{"formula": "6-cation-layer (0001) free-standing slab of La2O3 in the hexagonal P-3m1 phase", "case": "indexed on a 3.9 × 3.9 × 6.1 Å cell, 2×2 cell, bare, doped with 1 Hf for La and 1 N for O per 53 Å² cell, dopants in the outermost cation layer", "xc": "r2SCAN+rVV10", "remark": "not checked against measurements; includes a lasting rearrangement of the host", "min. Hf–N dist. [Å]": 1.98, "mean change in the vectors of bonds distant from the dopant sites [Å]": 0.03}
{"formula": "elementary step CCHCC* → CCHC* + C* on the Si-terminated HfSi(210) slab (lattice axes b < c < a)", "xc": "harmonic transition-state theory on optB88-vdW//rev-vdW-DF2", "remark": "the same calculation in rev-vdW-DF2 missed its lab check on barriers; the surface itself rearranges", "log10 of the site-normalized backward rate constant in s⁻¹ at unit coverages, 300 °C": 3.9}
{"formula": "titanium nitride Ti2N", "sg": "#136", "case": "Ar bound to the Ti vacancy", "xc": "PBEsol on rescaled r2SCAN geometries", "remark": "not checked against measurements", "log10 of the vacancy concentration per host atom required to trap 50% of the Ar at 100 °C": -49.5, "log10 of the vacancy concentration per host atom required to trap 50% of the Ar at 400 °C": -27.6, "log10 of the vacancy concentration per host atom required to trap 50% of the Ar at 800 °C": -17.4}
{"formula": "the reaction CH3OH* → CH2OH* + H* on Rh(111) precovered with 1.9 (EtCp) per nm²", "case": "1.57 nm² cell", "xc": "RPBE//rev-vdW-DF2", "remark": "it binds differently on the clean surface; the clean surface's cell may differ in width", "ΔEa,app (covered − clean), with gas-phase reference states [eV]": 0.35}
{"formula": "OH-terminated amorphous InGaZnO4 (6.9 OH nm⁻²)", "case": "band of the rock of CH3 bonded to Sn (the lower in wavenumber of 2 such; 2 modes per cell) at the reacting site after the step O-SnMe3* + H2O → O-SnMe2(OH)* + CH4 (earlier: SnMe4 binds at O-H and loses Me as CH4), computational cell 1.2 nm² in area", "xc": "r2SCAN+rVV10", "remark": "such values missed their lab check in r2SCAN+rVV10; one small patch, and a learned potential made the glass; the product may have lower forms", "harmonic frequency ω of the band's lowest-frequency mode [cm-1]": 746, "upper end of the band's harmonic frequency range [cm-1]": 761}
{"formula": "a-InZnO (In:Zn = 2:1)", "case": "O atom (bonded to 4 In; 3.84 Å from the defect) at an O vacancy holding two H (charge +2; as one H on metal and a hydroxyl; the missing O was bonded to 3 In and 1 Zn; nearest metals In at 2.1 Å, In at 2.1 Å, In at 2.6 Å, Zn at 2.9 Å and In at 3.2 Å)", "xc": "r2SCAN meta-GGA", "remark": "such values missed their lab check; a learned potential made the glass; the sign means little, as η is near 1", "¹⁷O quadrupole coupling constant (C_Q) [MHz]": -1.82, "EFG tensor asymmetry": 0.93}
{"formula": "monoclinic HfO2", "sg": "P21/c", "case": "Si on Hf's site next to Ta on Hf's site, charge -1, atom: O with 1 Ta at 2.02 Å and 2 Hf at 2.10 to 2.12 Å, 2.0 Å from the defect", "xc": "PBEsol ΔSCF on r2SCAN geometries", "remark": "such values missed their lab check", "O 1s BE shift referenced to the same crystallographic site in the pristine host [eV]": -0.57, "ΔEB(O 1s) relative to the perfect-crystal O site average [eV]": -0.33}
{"formula": "wurtzite ZnO with Na on 4.17% of the cation sites and B on 4.17% of the cation sites", "case": "stress-free, one quasi-random Zn44Na2B2O48 cell, uniform polarization reversal through the layered hexagonal structure", "xc": "r2SCAN+rVV10", "transition-state cell volume normalised by the number of cation sites [Å3]": 22.35, "axial ratio c/a at the transition state": 1.349, "calculated band gap Eg (at the transition state) [eV]": 1.41}
{"formula": "bare Ge(100) in the p(2×2) buckled-dimer reconstruction", "case": "N atom (in C2H6N; bonded to 2 C, and to Ge of the surface) of the adsorbed product of the step Sn(NMe2)4 → Sn(NMe2)3* + NMe2*, surface coverage 0.78 nm⁻²", "xc": "r2SCAN+rVV10", "remark": "the product may have lower forms", "N–C bond length [Å]": 1.45, "N–Ge(surf) bond length [Å]": 1.88, "z coordinate relative to the highest non-hydrogen atom of the slab without adsorbate [Å]": 1.4}
{"formula": "grain-boundary diffusion of C along the (11-23)[1-100] symmetric tilt boundary of hcp Ru", "xc": "r2SCAN meta-GGA", "remark": "this method missed its lab check", "energy change on segregation from the lowest-energy site in bulk Ru (negative if energetically favourable) [eV]": -1.21}
{"formula": "H-saturated Si0.5Ge0.5(100)-(2×1) with one H per dimerized surface atom", "case": "band of the symmetric N-C stretch of CH3 bonded to N (3 modes per cell) at the reacting site after the step Si-H* + Hf(NMe2)4 → Si-Hf(NMe2)3* + HNMe2, computational cell 1.2 nm² in area", "xc": "GGA-PBEsol", "remark": "not checked against measurements; one random arrangement of the alloy; the product may have lower forms", "surface-normal component of the infrared intensity per cell [km/mol]": 12}
{"formula": "amorphous Ga2O3", "case": "reaction Ga-O + H2S → Ga-SH + H-O of one molecule with one Ga-O bond, at one 1.91 Å bond picked for a low transition state, with the attacked Ga bonded to 5 O, and the leaving O to 3 Ga at angles of 120° and 121° to the bond", "xc": "rev-vdW-DF2 on r2SCAN+rVV10 geometries", "remark": "barely checked against measurements; a learned potential made the glass; other bonds change too; probably about 0.2 eV too low, to judge by coupled cluster on molecules; the search is unsure in glasses with a metal; the attacked bond doesn't fully break", "ETS (vs. free gas + empty glass) [eV]": 0.75, "activation barrier ΔE‡ referenced to the molecule's most stable precursor state at the bond [eV]": 0.61}
{"formula": "Sn-doped InSb (F-43m, 4.5×10²⁰ cm⁻³, 3.12% of In sites substituted)", "case": "neutral dopants in a periodic supercell, lattice constants fixed at the undoped r2SCAN+rVV10 values, without SOC", "xc": "TASK on r2SCAN geometries", "remark": "the same calculation in HSE06 missed its lab check; the Fermi level is uncertain; the sampled k-points may miss some valleys", "Fermi level position with respect to the valence band edge (EF − Ev) [eV]": 1.335, "upward shift of the absorption onset energy [eV]": 1.027}
{"formula": "a-InGaO (In:Ga = 1:2)", "case": "O atom (neighbours Ga at 1.84 Å (which has 4 O), Ga at 1.90 Å (4 O), Ga at 1.93 Å (4 O); 3.87 Å from the defect) at an O vacancy (charge +2; the missing O was bonded to 2 In and 1 Ga; nearest metals Ga at 2.2 Å, In at 2.5 Å, Ga at 2.5 Å, In at 2.9 Å and In at 3.5 Å)", "xc": "r2SCAN with a full core hole", "remark": "such values missed their lab check; a learned potential made the glass", "O K-edge XANES onset shift (same atom, with defect minus without) [eV]": 0.53, "O K-edge XAS spectral centroid relative to that of the same atom in the absence of the defect [eV]": -0.07}
{"formula": "HCOO adsorbed on Ir(111) precovered with 1.2 (EtCp) per nm²", "case": "1.61 nm² cell", "xc": "rev-vdW-DF2", "shortest O–Ir bond length between adsorbate and surface [Å]": 2.13, "intramolecular O–C bond length of the adsorbed species [Å]": 1.27, "intramolecular C–H bond length of the adsorbed species [Å]": 1.11}
{"formula": "gas-phase conversion of Ga(C2H5)2(CH3O) to Ga(C2H5)(CH3O)2 via protonolysis by CH3OH with release of C2H6", "xc": "ωB97X-D3(BJ)", "d(Ga-C) for the reacting bond of reactant 1 [Å]": 1.97, "MBO of the reacting Ga–C bond in reactant 1": 1.03, "net charge on the Ga atom in reactant 1 by Hirshfeld partitioning [e]": 0.55, "d(H–O) of the reacting bond in the second reactant [Å]": 0.96, "Mayer bond order of the second reactant's reacting hydrogen–oxygen bond": 0.98}